Relaxed structures from a DFT study of Ir on In's site in InP (F-43m)

They can include metastable forms and reference structures, such as a clean host or a free molecule. Learned potentials proposed many of the starting structures, and made any amorphous part.

A periodic cell (In127IrP128), relaxed in HSE06:
256
Lattice="-11.8044 11.8044 11.8044 11.8044 -11.8044 11.8044 11.8044 11.8044 -11.8044" pbc="T T T"
P 10.333 13.022 -10.334
In 11.778 8.974 -8.925
In 8.766 11.793 -8.767
P 7.371 7.379 -7.371
P 13.254 7.453 -7.436
P 10.301 10.333 -7.348
P 7.322 13.296 -7.323
In 5.9 5.899 -5.9
In 11.807 5.944 -5.937
In 8.842 8.844 -5.881
In 5.865 11.798 -5.866
In 11.793 11.8 -5.888
In 8.846 14.754 -5.888
In 5.903 17.703 -5.904
P 13.276 4.451 -4.451
P 7.386 4.429 -4.43
P 4.419 7.364 -4.419
P 10.332 7.378 -4.418
P 7.363 10.324 -4.41
P 4.401 13.288 -4.402
P 10.323 13.28 -4.413
In 14.755 5.906 -2.958
In 2.946 5.881 -2.947
In 8.856 5.899 -2.948
In 5.891 8.842 -2.94
In 11.805 8.856 -2.944
In 2.935 11.8 -2.935
In 8.843 11.804 -2.941
In 5.892 14.763 -2.94
In 2.946 17.728 -2.947
P 19.172 1.466 -1.465
P 4.398 4.379 -1.475
P 10.332 4.424 -1.476
P 16.227 4.422 -1.48
P 1.469 7.355 -1.469
P 7.362 7.357 -1.469
P 13.282 7.376 -1.474
P 4.415 10.32 -1.467
P 10.322 10.326 -1.47
P 1.467 13.286 -1.468
P 7.366 13.282 -1.468
P 4.416 16.247 -1.47
P 1.474 19.213 -1.474
In 11.804 0.003 0
In 17.692 -0.004 0.011
Ir -0.001 0.216 0
In 2.91 2.855 -0.032
In 8.86 2.949 0.003
In 14.748 2.948 -0.003
In 20.698 2.855 0.033
In -0.001 5.862 0
In 5.88 5.87 0.001
In 11.804 5.902 0
In 17.727 5.87 -0.001
In 2.944 8.836 0.005
In 8.84 8.844 0
In -0.001 11.799 0
In 5.891 11.801 0.003
In 2.944 14.765 0.005
In 8.835 14.768 0.004
In -0.001 17.736 0
P 1.254 -1.239 1.256
P 7.385 -1.473 1.478
P 13.273 -1.478 1.482
P 19.151 -1.471 1.503
P 4.436 1.466 1.465
P 10.333 1.479 1.487
P 16.217 1.476 1.481
P 1.459 4.355 1.46
P 7.38 4.422 1.48
P 13.275 4.424 1.476
P 19.21 4.379 1.475
P -1.47 7.355 1.469
P 4.415 7.354 1.481
P 10.325 7.376 1.474
P 16.246 7.356 1.469
P 1.479 10.323 1.48
P 7.366 10.321 1.476
P -1.468 13.286 1.468
P 4.42 13.283 1.478
P 10.317 13.283 1.471
P 1.472 16.25 1.473
P -1.475 19.213 1.475
In 5.885 -2.939 2.941
In 2.881 0.025 2.881
In -0.033 2.855 2.91
In -2.948 5.881 2.947
In 2.934 5.855 2.935
In 14.752 5.899 2.948
In 0.004 8.836 2.944
In 11.802 8.856 2.944
In -2.936 11.8 2.935
In 8.845 11.802 2.946
In 0.004 14.765 2.945
In -2.948 17.728 2.947
In 2.938 17.746 2.939
In 11.804 -2.961 2.963
In 17.685 -2.96 2.962
In 8.858 -0.002 2.959
In 14.745 0 2.96
In 5.902 2.946 2.951
In 17.691 2.95 2.958
In 11.8 2.964 2.969
In 8.852 5.906 2.959
In 5.895 8.84 2.954
In 2.959 11.8 2.959
In 5.892 14.766 2.951
P 7.364 -4.419 4.42
P 4.374 -1.455 4.374
P 10.328 -1.484 4.438
P 16.214 -1.48 4.441
P 1.465 1.466 4.437
P 7.38 1.478 4.432
P 13.272 1.478 4.438
P -1.476 4.379 4.398
P 4.429 4.419 4.43
P 16.221 4.429 4.43
P -4.42 7.364 4.419
P 1.48 7.354 4.416
P 7.384 7.386 4.44
P 13.276 7.378 4.418
P -1.468 10.32 4.416
P 4.442 10.328 4.443
P 10.326 10.331 4.419
P -4.402 13.287 4.402
P 1.477 13.283 4.421
P 7.372 13.282 4.424
P -1.47 16.247 4.417
P 4.413 16.255 4.413
P 10.332 4.451 4.452
In 5.899 -5.9 5.9
In 8.849 -2.964 5.909
In 14.744 -2.963 5.913
In 2.94 -2.939 5.886
In 5.875 0 5.876
In 11.8 -0.003 5.913
In 2.951 2.946 5.903
In 8.853 2.962 5.912
In 14.744 2.959 5.912
In 0 5.87 5.881
In 5.904 5.904 5.905
In 11.8 5.945 5.938
In -2.941 8.842 5.891
In 2.954 8.84 5.896
In 8.863 8.865 5.919
In -5.867 11.798 5.866
In 0.003 11.801 5.892
In 5.928 11.804 5.929
In 8.852 14.75 5.902
In -2.941 14.763 5.893
In 2.95 14.766 5.893
P -7.324 13.296 7.323
P 10.323 -4.451 7.389
P 4.419 -4.419 7.364
P 1.477 -1.473 7.385
P 7.361 -1.477 7.362
P 13.271 -1.484 7.389
P 4.431 1.478 7.381
P 10.326 1.479 7.383
P -4.431 4.429 7.387
P 1.48 4.423 7.381
P 13.273 4.442 7.387
P 7.391 4.45 7.391
P -7.372 7.379 7.372
P -1.47 7.357 7.362
P 4.44 7.386 7.385
P 10.354 7.453 7.437
P -4.411 10.324 7.364
P 1.475 10.321 7.367
P 7.43 10.349 7.43
P -1.469 13.282 7.367
P 4.423 13.282 7.373
P 7.374 16.223 7.375
In 8.845 -0.004 8.845
In -5.882 8.844 8.842
In -0.001 8.844 8.841
In -8.767 11.793 8.767
In -2.942 11.804 8.844
In 2.946 11.802 8.845
In -5.888 14.754 8.847
In 0.003 14.768 8.836
In 8.869 -5.949 8.87
In 5.908 -2.964 8.85
In 11.799 -2.968 8.86
In 2.959 -0.002 8.858
In 0.003 2.949 8.86
In 5.911 2.962 8.854
In 11.799 2.961 8.86
In -2.949 5.899 8.856
In 2.958 5.906 8.853
In 8.865 5.942 8.866
In 5.918 8.865 8.864
In 11.83 8.974 8.926
In 8.922 11.829 8.923
In 5.901 14.75 8.853
P 10.344 -7.449 10.345
P 7.388 -4.451 10.324
P 4.437 -1.484 10.329
P 10.324 -1.481 10.325
P 1.486 1.479 10.334
P 7.383 1.479 10.327
P -1.477 4.424 10.333
P 10.331 4.446 10.332
P 4.451 4.451 10.332
P -4.419 7.378 10.332
P 1.473 7.376 10.326
P -7.348 10.333 10.302
P -1.47 10.326 10.323
P 4.418 10.331 10.327
P -10.334 13.023 10.334
P -4.414 13.28 10.324
P 1.47 13.283 10.318
P 7.436 7.453 10.354
P 10.548 10.565 10.549
In 2.963 -2.961 11.805
In 8.859 -2.968 11.8
In -0.001 0.003 11.804
In 5.912 -0.003 11.801
In 2.968 2.964 11.801
In 8.859 2.961 11.8
In -5.938 5.945 11.808
In -0.001 5.902 11.804
In 5.937 5.945 11.801
In -2.945 8.856 11.806
In 2.944 8.856 11.803
In -8.926 8.974 11.779
In 8.925 8.973 11.831
In -5.889 11.8 11.794
P 1.481 -1.478 13.274
P 7.388 -1.484 13.272
P 4.437 1.478 13.273
P 1.475 4.424 13.276
P 7.387 4.442 13.274
P -4.452 4.451 13.277
P -1.475 7.376 13.283
P 4.418 7.378 13.277
P -7.437 7.453 13.255
In 5.912 -2.963 14.744
In 2.96 0 14.746
In -0.004 2.949 14.749
In 5.911 2.959 14.745
In -2.959 5.906 14.756
In 2.947 5.899 14.752
P 4.44 -1.48 16.214
P 1.48 1.476 16.218
P -1.481 4.422 16.228
P 4.43 4.429 16.222
P 1.469 7.356 16.246
In 2.961 -2.96 17.685
In 0.01 -0.004 17.693
In 2.957 2.95 17.692
In -0.002 5.87 17.728
P 1.502 -1.471 19.152
P -1.466 1.466 19.172
P 1.475 4.379 19.211
In 0.032 2.855 20.699

A periodic cell (In127IrP128, net moment 2 μB), relaxed in HSE06:
256
Lattice="-11.8044 11.8044 11.8044 11.8044 -11.8044 11.8044 11.8044 11.8044 -11.8044" pbc="T T T"
P 10.431 13.064 -10.43
In 11.808 8.95 -8.898
In 8.848 11.795 -8.848
P 7.374 7.383 -7.374
P 13.269 7.431 -7.414
P 10.32 10.338 -7.36
P 7.376 13.279 -7.376
In 5.9 5.901 -5.901
In 11.805 5.935 -5.926
In 8.848 8.853 -5.893
In 5.897 11.803 -5.898
In 8.853 14.75 -5.901
P 7.377 4.425 -4.426
P 13.275 4.446 -4.444
P 4.417 7.362 -4.418
P 10.328 7.381 -4.422
P 7.369 10.326 -4.418
P 4.422 13.284 -4.422
P 10.325 13.28 -4.417
In 14.754 5.905 -2.952
In 2.944 5.876 -2.944
In 8.851 5.9 -2.95
In 5.893 8.844 -2.946
In 11.803 8.856 -2.945
In 2.947 11.805 -2.947
In 8.845 11.806 -2.944
In 5.894 14.766 -2.947
In 2.94 17.74 -2.94
P 4.39 4.374 -1.465
P 10.331 4.427 -1.477
P 16.226 4.424 -1.476
P 1.471 7.358 -1.471
P 7.36 7.359 -1.471
P 13.281 7.378 -1.473
P 4.418 10.323 -1.472
P 10.321 10.327 -1.47
P 1.473 13.285 -1.474
P 7.367 13.285 -1.472
P 4.416 16.25 -1.475
P 1.466 19.233 -1.467
Ir -0.001 0 0
In 5.915 0 0
In 11.804 0 0
In 17.692 0 0
In 2.906 2.856 -0.004
In 8.859 2.949 0.001
In 14.749 2.949 0
In 20.703 2.855 0.004
In 0 5.869 0
In 5.878 5.87 -0.001
In 11.804 5.902 0
In 17.731 5.87 0.002
In 2.944 8.841 0
In 8.84 8.844 -0.001
In -0.001 11.805 0
In 5.892 11.805 0
In 2.944 14.768 0
In 8.84 14.765 0.002
In -0.001 17.74 0
P 1.373 -1.258 1.374
P 7.387 -1.475 1.479
P 13.274 -1.478 1.483
P 19.164 -1.467 1.484
P 4.444 1.467 1.484
P 10.333 1.478 1.483
P 16.221 1.475 1.479
P 1.467 4.377 1.467
P 7.382 4.424 1.476
P 13.277 4.427 1.478
P 19.218 4.373 1.466
P -1.472 7.358 1.471
P 4.416 7.359 1.475
P 10.327 7.378 1.473
P 16.248 7.358 1.471
P 1.473 10.324 1.474
P 7.367 10.324 1.473
P -1.474 13.285 1.474
P 4.418 13.286 1.473
P 10.321 13.283 1.471
P 1.471 16.251 1.471
P -1.468 19.233 1.467
In -0.005 2.855 2.906
In -2.945 5.876 2.944
In 2.94 5.87 2.941
In -0.001 8.841 2.945
In 5.894 8.844 2.947
In 11.804 8.856 2.945
In -2.948 11.805 2.948
In 2.947 11.805 2.948
In 8.845 11.804 2.944
In 0 14.768 2.945
In 5.893 14.765 2.946
In -2.941 17.74 2.941
In 2.944 17.733 2.944
In 11.805 -2.96 2.964
In 17.697 -2.951 2.956
In 5.902 -2.946 2.951
In 2.955 0.01 2.956
In 8.86 -0.001 2.959
In 14.748 0.001 2.959
In 17.705 2.946 2.951
In 5.911 2.952 2.956
In 11.802 2.961 2.964
In 8.854 5.905 2.953
In 14.756 5.9 2.95
P 7.376 -4.425 4.426
P 13.275 -4.446 4.444
P 4.428 -1.474 4.428
P 10.331 -1.48 4.437
P 16.222 -1.478 4.435
P 1.483 1.467 4.444
P 7.386 1.479 4.435
P 13.276 1.481 4.437
P -1.466 4.374 4.391
P 4.43 4.422 4.43
P 10.333 4.446 4.444
P 16.231 4.425 4.426
P -4.418 7.362 4.418
P 1.474 7.359 4.417
P 7.378 7.379 4.427
P 13.28 7.381 4.423
P -1.473 10.323 4.419
P 4.422 10.325 4.423
P 10.325 10.33 4.417
P -4.423 13.284 4.423
P 1.472 13.286 4.419
P 7.369 13.283 4.418
P 4.417 16.247 4.418
P -1.475 16.25 4.416
In 5.9 -5.9 5.901
In 8.857 -2.961 5.91
In 14.75 -2.96 5.911
In 2.95 -2.946 5.903
In 0 0 5.916
In 5.906 0.002 5.907
In 11.804 0 5.912
In 2.956 2.952 5.912
In 8.858 2.961 5.911
In 14.751 2.961 5.91
In -5.901 5.901 5.901
In -0.002 5.87 5.878
In 5.903 5.904 5.904
In 11.802 5.935 5.927
In -2.947 8.844 5.893
In 2.947 8.844 5.894
In 8.853 8.859 5.901
In -5.898 11.803 5.898
In -0.001 11.805 5.893
In 5.897 11.807 5.898
In -2.948 14.766 5.894
In 2.946 14.765 5.893
In 8.848 14.756 5.893
P 4.426 -4.425 7.377
P 10.329 -4.445 7.388
P 1.478 -1.475 7.388
P 7.381 -1.479 7.382
P 13.276 -1.481 7.386
P 4.435 1.478 7.387
P 10.331 1.481 7.386
P -4.427 4.425 7.377
P 1.475 4.424 7.382
P 7.386 4.443 7.387
P 13.279 4.446 7.388
P -7.375 7.383 7.375
P -1.472 7.359 7.361
P 4.427 7.379 7.378
P 10.338 7.431 7.414
P -4.418 10.326 7.369
P 1.472 10.324 7.367
P 7.375 10.33 7.376
P -7.377 13.279 7.376
P -1.473 13.285 7.367
P 4.417 13.283 7.369
P 10.32 13.271 7.361
P 7.374 16.226 7.375
In -0.002 8.844 8.84
In -5.894 8.853 8.848
In -8.849 11.795 8.849
In -2.945 11.806 8.846
In 2.944 11.804 8.845
In 8.848 11.814 8.848
In 0.001 14.765 8.84
In 5.893 14.756 8.848
In 8.863 -5.935 8.864
In 5.91 -2.961 8.857
In 11.804 -2.963 8.86
In 2.958 -0.001 8.86
In 8.856 0 8.857
In 0 2.949 8.86
In 5.911 2.961 8.859
In 11.804 2.964 8.86
In -2.951 5.9 8.852
In 2.952 5.905 8.854
In 8.859 5.929 8.86
In 5.901 8.859 8.854
In 11.799 8.949 8.898
In -5.902 14.75 8.854
P 10.337 -7.428 10.338
P 7.387 -4.445 10.33
P 4.437 -1.48 10.332
P 10.33 -1.48 10.331
P 1.483 1.478 10.334
P 7.385 1.481 10.332
P -1.478 4.427 10.332
P 4.443 4.446 10.333
P 10.333 4.446 10.333
P -4.423 7.381 10.329
P 1.472 7.378 10.327
P 7.413 7.431 10.339
P -7.361 10.338 10.321
P -1.471 10.326 10.321
P 4.416 10.33 10.325
P -4.417 13.28 10.326
P 1.47 13.283 10.321
P 7.36 13.271 10.321
P 10.429 10.544 10.431
P -10.43 13.064 10.431
In 2.964 -2.961 11.806
In 8.859 -2.963 11.805
In -0.001 0 11.805
In 5.911 0 11.805
In 2.963 2.961 11.803
In 8.859 2.964 11.804
In -5.927 5.935 11.806
In -0.001 5.902 11.805
In 5.926 5.934 11.803
In -2.945 8.856 11.804
In 2.944 8.856 11.805
In 8.897 8.949 11.8
In -8.899 8.95 11.808
P 1.483 -1.478 13.275
P 7.385 -1.481 13.277
P 4.436 1.481 13.277
P -4.445 4.447 13.276
P 1.477 4.427 13.277
P 7.387 4.446 13.279
P -7.415 7.432 13.27
P -1.473 7.378 13.282
P 4.422 7.381 13.28
In 2.958 0.001 14.749
In -0.001 2.949 14.749
In 5.911 -2.96 14.751
In 5.91 2.961 14.752
In -2.953 5.905 14.755
In 2.95 5.9 14.757
P 4.435 -1.478 16.222
P 1.478 1.475 16.221
P -1.476 4.424 16.227
P 4.426 4.425 16.232
In 2.955 -2.951 17.698
In -0.001 0 17.693
In 2.95 2.946 17.706
In 0.001 5.87 17.731
P 1.483 -1.467 19.165
P 1.465 4.374 19.219
In 0.004 2.855 20.703

A periodic cell (In127IrP128, charge -1, net moment 1 μB), relaxed in r2SCAN:
256
Lattice="-11.8135 11.8135 11.8135 11.8135 -11.8135 11.8135 11.8135 11.8135 -11.8135" pbc="T T T"
P 13.032 10.369 -10.369
In 9.006 11.832 -8.931
In 11.83 8.797 -8.796
P 7.392 7.381 -7.38
P 10.348 10.313 -7.361
P 7.452 13.272 -7.428
P 13.306 7.329 -7.328
In 5.908 5.91 -5.91
In 11.811 5.872 -5.871
In 8.862 8.857 -5.894
In 14.768 8.852 -5.895
In 5.949 11.822 -5.939
In 11.812 11.808 -5.9
P 7.367 4.422 -4.422
P 13.299 4.403 -4.402
P 4.436 7.395 -4.436
P 10.332 7.368 -4.414
P 7.387 10.34 -4.424
P 13.29 10.331 -4.418
P 4.452 13.286 -4.45
In 5.874 2.95 -2.951
In 5.907 8.865 -2.953
In 5.907 14.768 -2.955
In 11.81 2.935 -2.935
In 17.769 2.935 -2.935
In 8.848 5.896 -2.944
In 14.782 5.891 -2.941
In 11.816 8.849 -2.946
In 8.865 11.816 -2.949
P 7.349 1.47 -1.47
P 13.301 1.468 -1.468
P 19.269 1.469 -1.469
P 4.376 4.401 -1.472
P 10.326 4.416 -1.468
P 16.271 4.415 -1.472
P 7.362 7.368 -1.47
P 13.295 7.369 -1.471
P 4.428 10.341 -1.478
P 10.335 10.329 -1.472
P 7.383 13.293 -1.474
P 4.423 16.24 -1.479
Ir 0.162 0.001 0
In 5.842 0 0
In 11.81 0 0
In 17.781 0 0.001
In 2.825 2.906 -0.039
In 8.835 2.943 0.002
In 14.788 2.943 0.004
In 5.869 5.883 -0.004
In 11.812 5.893 0.002
In 8.851 8.847 -0.001
In 14.778 8.844 0.003
In 2.948 8.866 0.001
In 0.001 11.814 0
In 5.907 11.814 0
In 2.949 14.762 -0.001
In -0.002 17.714 0.006
In 5.868 17.745 0.004
In 2.825 20.723 0.037
P -1.208 1.311 1.315
P 7.349 -1.469 1.469
P 13.301 -1.467 1.467
P 19.269 -1.469 1.47
P 4.342 1.464 1.462
P 10.327 1.475 1.475
P 16.276 1.471 1.471
P 1.46 4.442 1.483
P 7.352 4.415 1.478
P 13.298 4.419 1.474
P -1.475 7.392 1.481
P 4.423 7.387 1.479
P 10.329 7.369 1.475
P 1.478 10.342 1.487
P 7.383 10.334 1.474
P 13.291 10.326 1.472
P -1.478 13.285 1.485
P 4.428 13.286 1.478
P 1.476 16.232 1.483
P 7.361 16.26 1.47
P -1.465 19.176 1.5
P 4.374 19.227 1.471
In 11.811 -2.935 2.935
In 17.769 -2.935 2.935
In 2.825 -0.036 2.904
In 8.835 0.001 2.943
In 14.788 0.004 2.943
In -0.019 2.921 2.921
In 5.846 2.931 2.931
In 11.811 2.95 2.95
In 17.763 2.946 2.946
In 8.843 5.893 2.949
In 14.778 5.897 2.95
In 11.81 8.85 2.949
In 8.865 11.811 2.948
In 5.873 -2.95 2.95
In -2.949 5.901 2.953
In 2.942 5.908 2.952
In -0.003 8.864 2.964
In 5.906 8.859 2.955
In -2.962 11.815 2.967
In 2.964 11.81 2.97
In 0.002 14.76 2.965
In 5.907 14.763 2.953
In -2.951 17.708 2.957
In 2.954 17.708 2.962
P 7.366 -4.422 4.422
P 13.3 -4.402 4.402
P 4.374 -1.471 4.4
P 10.326 -1.468 4.417
P 16.271 -1.472 4.415
P 1.46 1.484 4.443
P 7.352 1.478 4.415
P 13.298 1.474 4.419
P -1.471 4.423 4.423
P 4.418 4.433 4.433
P 10.332 4.427 4.427
P 16.264 4.419 4.419
P -4.429 7.382 4.43
P 1.479 7.392 4.441
P 7.385 7.384 4.432
P 13.293 7.373 4.421
P -1.484 10.339 4.444
P 10.338 10.333 4.422
P 1.482 13.285 4.445
P 7.388 13.287 4.424
P -1.481 16.228 4.445
P 4.435 16.233 4.436
P 4.453 10.342 4.451
In 5.908 -5.909 5.91
In 11.811 -5.87 5.871
In 8.847 -2.944 5.896
In 14.782 -2.941 5.891
In 5.868 -0.004 5.882
In 11.812 0.002 5.893
In 8.843 2.949 5.893
In -2.949 2.954 5.901
In 2.943 2.953 5.909
In 14.778 2.95 5.896
In -5.908 5.908 5.908
In -0.003 5.905 5.905
In 5.905 5.906 5.905
In 11.81 5.909 5.909
In -2.971 8.865 5.92
In 2.964 8.864 5.917
In 8.865 8.861 5.912
In 14.756 8.861 5.905
In -0.002 11.812 5.921
In 5.95 11.806 5.94
In -2.966 14.758 5.918
In 2.969 14.755 5.923
P 13.307 -7.327 7.327
P 7.392 -7.38 7.38
P 4.436 -4.436 7.394
P 10.332 -4.415 7.368
P 7.362 -1.47 7.368
P 13.295 -1.471 7.369
P -1.475 1.481 7.391
P 4.423 1.479 7.387
P 10.329 1.475 7.369
P -4.429 4.43 7.382
P 1.479 4.441 7.392
P 7.385 4.432 7.383
P 13.293 4.422 7.373
P -1.482 7.387 7.387
P 4.451 7.395 7.394
P 10.343 7.392 7.391
P 16.232 7.381 7.381
P -4.461 10.335 7.398
P 1.485 10.34 7.394
P 13.274 10.33 7.37
P 7.454 10.356 7.43
P -1.488 13.282 7.397
P 4.457 13.286 7.399
In 11.832 -8.796 8.795
In 11.815 -2.946 8.848
In 8.851 -0.001 8.846
In 14.777 0.004 8.844
In 11.81 2.95 8.85
In 8.863 -5.896 8.857
In 14.769 -5.894 8.851
In 5.908 -2.953 8.865
In 2.949 0.001 8.866
In -0.004 2.964 8.864
In 5.907 2.956 8.859
In -2.971 5.921 8.865
In 2.965 5.918 8.864
In 8.865 5.913 8.86
In 14.756 5.906 8.861
In -5.967 8.883 8.882
In -0.002 8.864 8.864
In 5.949 8.867 8.867
In 11.794 8.894 8.892
In -2.978 11.812 8.87
In 2.974 11.81 8.87
In 9.008 11.796 8.933
P 10.35 -7.363 10.314
P 7.388 -4.424 10.34
P 13.289 -4.418 10.331
P 4.428 -1.478 10.341
P 10.335 -1.471 10.328
P 1.478 1.487 10.342
P 7.383 1.475 10.334
P 13.291 1.472 10.327
P -1.484 4.445 10.339
P 10.339 4.423 10.333
P 4.452 4.45 10.341
P -4.461 7.399 10.335
P 1.484 7.395 10.339
P 13.273 7.371 10.329
P -1.487 10.339 10.339
P 4.463 10.343 10.342
P -7.471 10.351 10.349
P 13.037 -10.368 10.366
P 7.452 7.429 10.355
P 10.607 10.5 10.502
In 9.007 -8.934 11.831
In 5.951 -5.94 11.822
In 11.812 -5.9 11.808
In 8.865 -2.949 11.816
In 0.001 0 11.813
In 5.907 0 11.813
In 8.865 2.949 11.811
In -2.963 2.968 11.815
In 2.964 2.97 11.81
In -0.002 5.921 11.811
In 5.95 5.94 11.805
In -2.978 8.87 11.812
In 2.974 8.871 11.809
In 9.006 8.933 11.795
P 7.454 -7.43 13.272
P 4.453 -4.451 13.285
P 7.383 -1.474 13.293
P -1.479 1.485 13.285
P 4.428 1.478 13.286
P 1.482 4.445 13.284
P 7.387 4.424 13.286
P -1.488 7.397 13.282
P 4.457 7.399 13.285
In 5.907 -2.955 14.768
In 2.949 -0.001 14.761
In 0.002 2.965 14.759
In 5.908 2.953 14.762
In -2.966 5.918 14.757
In 2.969 5.923 14.754
P 4.423 -1.479 16.24
P 1.476 1.483 16.231
P -1.482 4.445 16.228
P 4.436 4.436 16.232
P 7.363 1.471 16.258
In -0.002 0.006 17.713
In 5.869 0.004 17.744
In -2.951 2.957 17.709
In 2.955 2.962 17.707
P -1.464 1.5 19.176
P 4.376 1.472 19.225
In 2.826 0.039 20.72
